Simulation summary

GaP with 1×10¹³ cm⁻³ Mg at +0.6% strain by VASP (r2SCAN) (remark: the next with an even envelope) -> energy gap to the next level 33.3 meV